Computed values

- WC-type ruthenium monoboride: HSE06 electronic density of states near the Fermi level (within about 0.2 eV) 0.200 states/eV per atom, mean Fermi velocity ⟨vF⟩ 8.818 10⁵ m/s
- Ba2AlIn3Se4Te4 in Pm, no. 6: PBEsol vL (polycrystal) 2.758 km s⁻¹, vt (polycrystal) 1.525 km s⁻¹, elastic Debye temperature θD 157.3 K
- chalcopyrite-type zinc silicon diphosphide, +1.6% uniaxial strain along [100]: r2SCAN V/N 19 A^3/atom
- Al4BP5 in R3m, no. 160: PET-OMAD-S (machine-learned potential) bulk modulus B 90 GPa
- CdIn2TeSSe2 in P1: PET-OMAD-S (machine-learned potential) formation energy -0.5 eV atom⁻¹
- MgCd2S2Te in P3m1, no. 156: r2SCAN hole effective mass (harmonic mean over directions) 0.318 m_e
- GeAs2Te4 in R-3m, no. 166, -1.2% biaxial strain in the (0001) plane: HSE06 calculated bandgap energy 0.5 eV
- CrSbF6 in R-3, no. 148: r2SCAN calculated bandgap energy 2.7 eV
- barium lithium oxide Ba2LiO3 in Immm, no. 71: r2SCAN (remark: without LO-TO splitting) highest Γ-point phonon frequency 412 cm^-1
- Ta5Al intermetallic in Cmmm, no. 65: r2SCAN-L electronic density of states near the Fermi level (within about 0.2 eV) 0.979 states/eV per atom
- Sr2Ru4Si2AsP in Amm2, no. 38, -3% uniaxial strain along [010]: AM05 V/N 17 A^3/atom
- ScOBr in Imma: BEEF-vdW lowest optical phonon frequency at Γ (imaginary shown as negative) 39.36 cm^-1
- Ba4CaO5 in I4/m: SevenNet-l3i5 (machine-learned potential) bulk modulus B 69 GPa
- ordered ZnS0.5Te0.5 in P-4m2, no. 115: r2SCAN lowest optical phonon frequency at Γ (imaginary shown as negative) 71.05 cm^-1
- TaTiNbAu intermetallic in P4mm, no. 99, on the lattice of HfTiNbAu: PET-OMat-S (machine-learned potential) (remark: without LO-TO splitting) highest Γ-point phonon frequency 227 cm^-1
- LuSb2O4Cl in P4/mmm, no. 123: PBEsol elastic constant C13 36.73 GPa, elastic constant C33 105.9 GPa, elastic constant C44 30.47 GPa, Hill-averaged Poisson ratio 0.267, vL (polycrystal) 4.638 km s⁻¹, vt (polycrystal) 2.615 km s⁻¹
- Cs4Cu3Ag in Pmm2, +2% biaxial strain in the (001) plane: r2SCAN+D3(BJ)-ATM V/N 39 A^3/atom
- tantalum molybdenum nitride Ta3MoN4 in P-6m2, no. 187: SOGGA11 electronic density of states near the Fermi level (within about 0.2 eV) 0.376 states/eV per atom
- M-type lutetium orthotantalate in C2/c, no. 15, -2.4% biaxial strain in the (001) plane: r2SCAN50+SOC calculated minimum vertical band gap 9.116 eV
- Ta2Sn2S7Se in P3m1, no. 156, -1.5% uniaxial strain along [11-20]: r2SCAN+D3(BJ) (remark: without LO-TO splitting) highest Γ-point phonon frequency 391 cm^-1
- SrMgS2O8 in R-3, +1.5% biaxial strain in the (0001) plane: vdW-DF3-opt1 V/N 12 A^3/atom
- MgCd3S2TeSe in Cm, no. 8: r2SCAN mean clamped-ion dielectric constant 5.664, orientationally averaged refractive index in the long-wavelength limit 2.380
- barium lead sulfide BaPbS2 in Pm, no. 6: DD-PBE0+SOC calculated bandgap energy 1.5 eV
- hafnium copper sulfide HfCu3S4 in P-43m, no. 215, on the lattice of HfAg3S4: PBEsol lowest optical phonon frequency at Γ (imaginary shown as negative) -84.60 cm^-1